DFT results

We ran r2SCAN meta-GGA on Ga2PdSc5 [I4/mcm] and found that its reflectance (450 nm) is 36 %, its reflectance (550 nm) is 49 %, its reflectance (633 nm) is 58 % and its reflectance (650 nm) is 58 %.

We ran r2SCAN meta-GGA on Pd8Mg2Se [Immm] and found that its reflectance (450 nm) is 52 %, its reflectance (550 nm) is 57 %, its reflectance (633 nm) is 56 % and its reflectance (650 nm) is 57 %.

When Sc4C2AsS [P-6m2] is calculated with r2SCAN meta-GGA, the reflectance (450 nm) is 43 %, the reflectance (550 nm) is 40 %, the reflectance (633 nm) is 39 % and the reflectance (650 nm) is 39 %.

We ran r2SCAN meta-GGA on Zn2Sr3Si2 [C2/m] and found that its reflectance (450 nm) is 41 %, its reflectance (550 nm) is 42 %, its reflectance (633 nm) is 44 % and its reflectance (650 nm) is 44 %.

When Ir2Ac4S [R-3m] is calculated with r2SCAN+rVV10, the reflectance (450 nm) is 38 %, the reflectance (550 nm) is 27 %, the reflectance (633 nm) is 47 % and the reflectance (650 nm) is 49 %.

We ran r2SCAN meta-GGA on Al6NiBa [P4/mmm] and found that its reflectance (450 nm) is 57 %, its reflectance (550 nm) is 51 %, its reflectance (633 nm) is 48 % and its reflectance (650 nm) is 47 %.

We ran r2SCAN meta-GGA on AgNbHf2 [P4/mmm] and found that its reflectance (450 nm) is 48 %, its reflectance (550 nm) is 50 %, its reflectance (633 nm) is 54 % and its reflectance (650 nm) is 55 %.

We ran r2SCAN meta-GGA on TiVWIr [F-43m] and found that its reflectance (450 nm) is 64 %, its reflectance (550 nm) is 60 %, its reflectance (633 nm) is 63 % and its reflectance (650 nm) is 65 %.

We ran r2SCAN meta-GGA on Al2Mg [Fd-3m] and found that its reflectance (450 nm) is 86 %, its reflectance (550 nm) is 86 %, its reflectance (633 nm) is 84 % and its reflectance (650 nm) is 84 %.

When RhRuZrMg [P4mm] is calculated with r2SCAN meta-GGA, the reflectance (450 nm) is 46 %, the reflectance (550 nm) is 48 %, the reflectance (633 nm) is 47 % and the reflectance (650 nm) is 48 %.

When Al4Ga4Mg3 [Immm] is calculated with r2SCAN meta-GGA, the reflectance (450 nm) is 76 %, the reflectance (550 nm) is 72 %, the reflectance (633 nm) is 67 % and the reflectance (650 nm) is 67 %.

When TaPt6Ag [P4/mmm] is calculated with r2SCAN meta-GGA, the reflectance (450 nm) is 66 %, the reflectance (550 nm) is 67 %, the reflectance (633 nm) is 62 % and the reflectance (650 nm) is 61 %.

When La5AuGa4Al15 [I4mm] is calculated with r2SCAN meta-GGA, the reflectance (450 nm) is 57 %, the reflectance (550 nm) is 58 %, the reflectance (633 nm) is 62 % and the reflectance (650 nm) is 62 %.

When Bi2RhMg2 [I4_1/amd] is calculated with r2SCAN+rVV10, the reflectance (450 nm) is 48 %, the reflectance (550 nm) is 59 %, the reflectance (633 nm) is 61 % and the reflectance (650 nm) is 61 %.

We ran r2SCAN meta-GGA on RuNdSi [P4/nmm] and found that its reflectance (450 nm) is 47 %, its reflectance (550 nm) is 48 %, its reflectance (633 nm) is 40 % and its reflectance (650 nm) is 40 %.

When Zn2Ca2Ge3 [Cmcm] is calculated with r2SCAN meta-GGA, the reflectance (450 nm) is 54 %, the reflectance (550 nm) is 51 %, the reflectance (633 nm) is 49 % and the reflectance (650 nm) is 50 %.

When ordered Mg0.75Zn0.25Au [P4/mmm] is calculated with r2SCAN meta-GGA, the reflectance (450 nm) is 85 %, the reflectance (550 nm) is 85 %, the reflectance (633 nm) is 86 % and the reflectance (650 nm) is 85 %.

When Al3AuSc3Ge2 [P-62m] is calculated with r2SCAN meta-GGA, the reflectance (450 nm) is 53 %, the reflectance (550 nm) is 52 %, the reflectance (633 nm) is 49 % and the reflectance (650 nm) is 49 %.

When BiPd4Sr2As3 [P-4m2] is calculated with r2SCAN meta-GGA, the reflectance (450 nm) is 23 %, the reflectance (550 nm) is 49 %, the reflectance (633 nm) is 64 % and the reflectance (650 nm) is 65 %.

When Ba2PdGe3 [Fmmm] is calculated with r2SCAN meta-GGA, the reflectance (450 nm) is 40 %, the reflectance (550 nm) is 36 %, the reflectance (633 nm) is 35 % and the reflectance (650 nm) is 35 %.

When Ca2SbS [R-3m] is calculated with r2SCAN+rVV10, the reflectance (450 nm) is 16 %, the reflectance (550 nm) is 31 %, the reflectance (633 nm) is 53 % and the reflectance (650 nm) is 54 %.

We ran r2SCAN meta-GGA on AgPd4W [Pmmm] and found that its reflectance (450 nm) is 62 %, its reflectance (550 nm) is 62 %, its reflectance (633 nm) is 63 % and its reflectance (650 nm) is 64 %.

When CoCaP [P2_13] is calculated with r2SCAN meta-GGA, the reflectance (450 nm) is 55 %, the reflectance (550 nm) is 54 %, the reflectance (633 nm) is 50 % and the reflectance (650 nm) is 51 %.

We ran r2SCAN meta-GGA on Ni4ScB [P6/mmm] and found that its reflectance (450 nm) is 60 %, its reflectance (550 nm) is 64 %, its reflectance (633 nm) is 65 % and its reflectance (650 nm) is 65 %.

We ran r2SCAN meta-GGA on Pd3NiCa2Ge4 [P-4m2] and found that its reflectance (450 nm) is 50 %, its reflectance (550 nm) is 60 %, its reflectance (633 nm) is 68 % and its reflectance (650 nm) is 69 %.

When Pd4Mg3Y [P4/mmm] is calculated with r2SCAN meta-GGA, the reflectance (450 nm) is 52 %, the reflectance (550 nm) is 56 %, the reflectance (633 nm) is 66 % and the reflectance (650 nm) is 68 %.

We ran r2SCAN meta-GGA on Sr2AgIn4Ga3 [P-4m2] and found that its reflectance (450 nm) is 59 %, its reflectance (550 nm) is 62 %, its reflectance (633 nm) is 63 % and its reflectance (650 nm) is 63 %.

When Zr8Co2Zn [C2/m] is calculated with r2SCAN meta-GGA, the reflectance (450 nm) is 55 %, the reflectance (550 nm) is 55 %, the reflectance (633 nm) is 57 % and the reflectance (650 nm) is 57 %.

We ran r2SCAN meta-GGA on Ga4InCa [P6/mmm] and found that its reflectance (450 nm) is 81 %, its reflectance (550 nm) is 82 %, its reflectance (633 nm) is 78 % and its reflectance (650 nm) is 77 %.

We ran r2SCAN meta-GGA on Al5TlAc5 [P-6m2] and found that its reflectance (450 nm) is 60 %, its reflectance (550 nm) is 60 %, its reflectance (633 nm) is 60 % and its reflectance (650 nm) is 60 %.

When BaRu2Sb2 [I4/mmm] is calculated with r2SCAN+rVV10, the reflectance (450 nm) is 34 %, the reflectance (550 nm) is 49 %, the reflectance (633 nm) is 47 % and the reflectance (650 nm) is 47 %.

When BiTeO4 [C2/c] is calculated with r2SCAN meta-GGA, the reflectance (450 nm) is 17 %, the reflectance (550 nm) is 16 %, the reflectance (633 nm) is 12 % and the reflectance (650 nm) is 11 %.